Within optB86b-vdW, a sheet of NbSTe [R3m, no. 160] (2-layer) (remark: doubtful) is found to have a work function of 5.1 eV.
A sheet of MoReS2Se2 [Cm] (1 layer) was studied in rev-vdW-DF2 (remark: doubtful: it includes the strain energy of another functional's geometry), where its formation energy equals -0.5 eV/atom.
Within DFT (PBEsol), ordered Ge0.5Si0.5O2 [P21, no. 4] is found to have a volume of 15 Å³/atom.
Within DFT (PBE), GaTe [I4/mcm] is found to have a density of 5.758 g/cm³, a mean distance to the nearest neighbour of 2.851 Å, a lattice constant a of 8.222 Å, a lattice constant c of 6.735 Å and a mean distance from Ga to its 4 nearest neighbours of 3.046 Å. Measurements on GaTe (monoclinic, C2/m) find a density of 5.44 g/cm³.
Within DFT (PBEsol), NbHfV2O8 [C222, no. 21] is found to have a density of states within about 0.4 eV of the Fermi level of 0.464 states/eV per atom, a spin polarisation near the Fermi level of 95.80 % and a largest spin moment on one atom of 1.417 μB.
AlSb(110) [F-43m, no. 216] (thickness t = 17.6 Å) was studied in DFT (PBE), where its surface energy equals 0.6 J/m2.
The (010) surface of YSc2In2N5 [Immm] (9.3 Å film) was studied in DFT (PBE), where its electron affinity equals 2.2 eV.
Within DFT-LDA, In3PSb2(010) [Imm2, no. 44] (thickness t = 20.1 Å) (remark: doubtful: it includes the strain energy of another functional's geometry) is found to have a surface energy of 0.5 J/m2.
In5GaPSb5 [Cm, no. 8] was studied in DFT (PBE), where its mean distance from Sb to its 4 nearest neighbours equals 2.835 Å.
ordered AlP0.25As0.75 [I-42m, no. 121] was studied in HSE06@PBE, where its calculated band gap equals 2.0 eV.
Within DFT (PBEsol), diamond cubic Sn(110) (H-passivated thin film, t = 9.2 Å) is found to have a distance between the film's outermost nuclei other than H of 6.811 Å and a shortest distance between two atoms other than H of 2.799 Å.
Zr3CuPd3Si2 [P-62m] was studied in SevenNet-l3i5 (machine-learned potential), where its formation energy equals -0.8 eV/atom.
InI(010) [Cmcm, no. 63] (thickness t = 18.6 Å) was studied in DFT (r2SCAN), where its electron affinity equals 3.1 eV.
GaAlO3 [Cm] was studied in SCAN (remark: doubtful: it includes the strain energy of another functional's geometry), where its formation energy equals -2.7 eV/atom.
Zr-site Pb (Pb(Zr)) in Hf3ZrMo2N6 [R3, no. 146] (1/4 substitution) was studied in DFT (r2SCAN), where its density of states within about 0.4 eV of the Fermi level equals 0.383 states/eV per atom.
Within DFT (PBEsol), Cl substituting for Te in CdTe [R3m] (under +1% of biaxial strain in the (111) plane, 25% Cl) is found to have a lattice constant a of 4.621 Å, a lattice constant c of 11.10 Å, a mean distance from the doped site to its 4 nearest neighbours of 2.785 Å and a change in volume per atom of -0.740 %.
Within DFT (PBE), ordered NiSe0.5S0.5(11-20) [P-6m2, no. 187] (thickness t = 5.4 Å) is found to have a calculated band gap of 0.0 eV.
Cd4As2S(11-20) [P3m1, no. 156] (thickness t = 8.9 Å) was studied in DFT (PBEsol), where its mean distance to the nearest neighbour equals 2.498 Å, its distance between the film's outermost nuclei equals 7.593 Å and its shortest distance between two atoms equals 2.384 Å.
Ca3BN3(110) [P4/mmm, no. 123] (thickness t = 12.6 Å) was studied in SevenNet-l3i5 (machine-learned potential), where its surface energy equals 0.5 J/m2.
The (100) surface of Ta2Si [I4/mcm] (9.2 Å film) was studied in PW91, where its work function equals 3.9 eV.
InAlBAs3 [P3m1, no. 156] was studied in DFT (PBE) (remark: without LO-TO splitting), where its highest zone-center phonon frequency equals 591 cm-1.
Na2CdSiO4 [Pmm2] was studied in DFT (PBEsol), where its highest zone-centre vibration of the computed cell equals 710.6 cm⁻¹.
Within DFT (PBEsol), O-site N (N(O)) (next to 3 In and 1 Zn) in CdZnIn4O8 [I-4m2, no. 119] (1/16 substitution) is found to have a substitution energy of 4.7 eV.
Within DFT (PBEsol), a (11-20) film of Ca2N (thickness ≈ 9 Å, Mg substituted for the outermost Ca) is found to have a density of states within about 0.2 eV of the Fermi level of 0.359 states/eV per atom.